Calculated properties

Mg₄PtPd₂Ag (space group R3̄m) was studied in DFT-PBEsol (remark: doubtful: two programs disagree under PBEsol), where its refractive index at 193 nm equals 1.026.

Pd5Ag4 (space group I4/mmm) was studied in DFT-PBEsol (remark: doubtful: two programs disagree under PBEsol), where its refractive index at 193 nm equals 0.944.

Within DFT-r2SCAN, Na₂TeF₆ (space group P3̄1m) (P3̄1m ordered phase, 33% dissimilar pairs) (remark: doubtful: two programs disagree under PBEsol) is found to have a refractive index at 193 nm of 1.619.

MgPb3Se2Te2 (space group Cmm2) was studied in mBJ (remark: doubtful), where its refractive index at 193 nm equals 1.363.

Within DFT-r2SCAN, NiPt₃Si₈ (space group Pm3̄m) (remark: doubtful: two programs disagree under PBEsol) is found to have a refractive index at 193 nm of 2.080.

YMn₂O₆ (space group P3̄1m) was studied in DFT-r2SCAN, where its refractive index at 193 nm equals 1.421.

Within rev-vdW-DF2, In₃B₃N₄As₂ (space group Amm2) is found to have a refractive index at 193 nm of 1.481 and a 193 nm extinction coefficient of 1.777.

CsClF₆ (space group R3̄m) was studied in DFT-r2SCAN (remark: doubtful: two programs disagree under PBEsol), where its refractive index at 193 nm equals 2.041 and its 193 nm extinction coefficient equals 0.006.

Within DFT-r2SCAN, Ta5AgIn4 (space group P4/mmm) (at 8 GPa) is found to have a refractive index at 193 nm of 1.985 and a 193 nm extinction coefficient of 2.614.

Within DFT-r2SCAN, Sc₂CuC₂ (space group C2/m) is found to have a refractive index at 193 nm of 1.572 and a 193 nm extinction coefficient of 1.636.

WAu₅ (space group P6̄2m) was studied in DFT-r2SCAN (remark: doubtful: two programs disagree under PBEsol), where its refractive index at 193 nm equals 1.381.

Within DFT-PBEsol, CsRbLa2O4 (space group P-6m2) is found to have a refractive index at 193 nm of 2.130, a 193 nm extinction coefficient of 1.054, a static refractive index n(0) averaged over directions of 2.012 and a signed birefringence (n_ε − n_ω) of -0.119.

Ba₃In₂O₆ (space group I4/mmm) was studied in DFT-r2SCAN, where its refractive index at 193 nm equals 2.393, its 193 nm extinction coefficient equals 0.855 and its strong-absorption onset (α = 10 μm⁻¹) equals 3.861 eV.

Pt2Cu3Au3 (space group Pm) (Pm order with 43% unlike pairs) was studied in DFT-r2SCAN (remark: doubtful: two programs disagree under PBEsol), where its refractive index at 193 nm equals 1.467.

KBa2O6Cl (space group R-3m) was studied in DFT-PBEsol, where its refractive index at 193 nm equals 2.462, its 193 nm extinction coefficient equals 0.427 and its static refractive index n(0) averaged over directions equals 1.980.

BaSb₄O₆ (space group P4/mmm) was studied in DFT-PBEsol, where its refractive index at 193 nm equals 1.449 and its 193 nm extinction coefficient equals 1.752.

YHf₄Ni₅ (space group P4/mmm) was studied in DFT-PBEsol, where its refractive index at 193 nm equals 1.383.